Formula, Symmetry, Case, Theory, Magnetic moment [μB per atom], experimental value
lanthanum cobalt oxide, Imma, -, DFT-PBEsol, 0.25, LaCoO3 (phase not stated): saturation moment per atom = 0.14 μB (epitaxial film under tensile strain)
GeFe2O4, Fd-3m, at 3 GPa, DFT-r2SCAN, 1.14, -
Fe₇Co intermetallic, Im3̄m, +2% biaxial strain in the (001) plane, DFT-r2SCAN, 2.53, -
Fe₂Pt₃Ni₃ intermetallic, Cmmm, -, revPBE, 1.22, -
Ca₃Ce₃CdPb intermetallic, R3̄m, -, DFT-PBEsol, 0.34, -
Li7Co3Mn2O12, C2/m, -, PBE+U, 0.25, -
strontium vanadium antimonide (SrVSb₂), I4/mmm, "+1% biaxial strain in the (110) plane, other dimensions held", DFT-PBEsol, 0.00, -
Cd1 Cu3 O8 Si1 Sn1, R3m, "-3% biaxial strain in the (0001) plane, other dimensions held", DFT-HSE06, 0.21, -